compound; case; theory; remark; Al 2p BE (vs. EF, calibrated to one measured line) [eV]
TiN(001)/amorphous SiO2/TiN(001) with an excess of 1.7 O atoms nm⁻²; "added Al atom (bonded to 2 O at 1.79 to 1.82 Å and 1 Ti at 2.99 Å; 2.0 Å into the amorphous SiO2 from the electrode's outer plane) at Al on N's site (2.0 Å into the amorphous SiO2 from the electrode's outer plane) in a stack"; r2SCAN ΔSCF; "atoms' shifts narrowly missed their lab check; one small model of the interface; atoms move off their sites; the oxide's binding energies are probably too high"; 73.41
TaN(001)/amorphous Al2O3/TaN(001); "Al atom (bonded to 4 O at 1.73 to 1.81 Å; 3.4 Å into the amorphous Al2O3 from the electrode's outer plane) in a stack"; r2SCAN ΔSCF; "atoms' shifts narrowly missed their lab check; one small model of the interface; the stack has a lower, rebuilt form; the oxide's binding energies are probably too high"; 76.11